DFT results

Ag2Si3 (P63/mmc) | DFT-PBEsol | density of states within about 0.2 eV of the Fermi energy 0.362 states/eV per atom